First-principles data

With r²SCAN, we obtain for InIr3S6 [No. 146] a calculated density of 8.30 g/cc, an energy above the lowest-energy combination of other phases of 56 meV atom⁻¹ and a cohesion energy of 4.66 eV per atom.

With r²SCAN, we obtain for Be2B2O5 [C2/c] a calculated density of 2.34 g/cc and a cohesion energy of 6.50 eV per atom.

Calculations on BaThAt6 [No. 146] with r²SCAN yield a calculated density of 5.98 g/cc and an energy above the lowest-energy combination of other phases of 27 meV atom⁻¹.

With r²SCAN, we obtain for NaLiB2O4 [P21/c] a calculated density of 2.45 g/cc, an energy above the lowest-energy combination of other phases of 29 meV atom⁻¹ and a cohesion energy of 5.77 eV per atom.

Calculations on LaRuSi [P4/nmm] with r2SCAN+rVV10 yield a calculated density of 6.98 g/cc, an energy above the lowest-energy combination of other phases of -29 meV atom⁻¹, a cohesion energy of 6.08 eV per atom and a DOS at EF of 0.73 per eV per atom.

Calculations on Na2NiF4 [No. 14] with r2SCAN+U yield a calculated density of 3.44 g/cc and an energy above the lowest-energy combination of other phases of 19 meV atom⁻¹.

Calculations on LuCuTe2 [P3m1] with r²SCAN yield a calculated density of 7.50 g/cc, an energy above the lowest-energy combination of other phases of 37 meV atom⁻¹ and a cohesion energy of 4.16 eV per atom.

With r²SCAN, we obtain for Rb2WAs2 [Ibam] a calculated density of 5.06 g/cc, an energy above the lowest-energy combination of other phases of 57 meV atom⁻¹ and a cohesion energy of 3.44 eV per atom.